Calculated properties

crystal; functional; remark; D(0 K) [eV]
the gas-phase dissociation BMe2(NSi2H6)⁺ → BMe(NSi2H6)⁺ + CH3; ωB97M-V//ωB97X-D3(BJ); not checked against measurements; 0.79